r2SCAN+rVV10 predicts that the band of the Si-H stretch of SiH bonded to Ge (one mode per cell) at the reacting site after the step SiH2Cl* → SiH* + HCl(g) (at two bonded surface atoms (Ge-SiH2Cl and Ge-H)) on otherwise H-passivated (110) surface of Si (1.3 nm² per periodic cell) (remark: not checked against measurements; this method's intensities are noisy on Si and Ge, and weak ones by twofold or more; the product may have lower forms) has an out-of-plane IR intensity per cell of 5.1 km/mol.

DFT-PBEsol gives the band of the O-H stretch of OH bonded to Si (one mode per cell) at the reacting site after the step O-H* + SiMe3Cl → O-SiMe2Cl* + CH4 on α-cristobalite SiO2(101) with 4.9 single silanols per nm² (1.6 nm² cell) (remark: not checked against measurements; the product may have lower forms) an out-of-plane IR intensity per cell of 9.5 km/mol.

DFT-PBEsol predicts that the band of the symmetric N-H stretch of weakly hydrogen-bonded NH2 bonded to Si (3 modes per cell) at the reacting site before the step N-H* + Hf(OMe)4 → N-Hf(OMe)3* + MeOH on β-phase Si3N4 (0001) surface with areal densities of 6.0 NH2/nm² and 6.0 NH/nm² (1.5 nm² per periodic cell) (remark: not checked against measurements) has an out-of-plane IR intensity per cell of 7.4 km/mol.

r2SCAN+rVV10 gives the band of the Al-O stretch of OH bonded to Al (the highest in wavenumber of 3 such; one mode per cell) on amorphous Al2O3 with a surface OH density of 7.2 nm⁻² (1.1 nm² per periodic cell) (remark: not checked against measurements; one small patch, and a learned potential made the glass) an out-of-plane IR intensity per cell of 49 km/mol.

DFT-PBEsol gives the band of the rock of CH3 bonded to C (mixed with the twist of CH2 bonded to C and S; C-C stretch of CH3 bonded to C; the higher in wavenumber of 2 such; 2 modes per cell) at the reacting site after the step OH* + EtSH → SEt* + H2O on HfO2(-111) (monoclinic, hydroxylated, terminal OH 2.3/nm², bridging OH 2.3/nm²) (1.3 nm² per periodic cell) (remark: not checked against measurements; the product may have lower forms) an out-of-plane IR intensity per cell of 0.7 km/mol.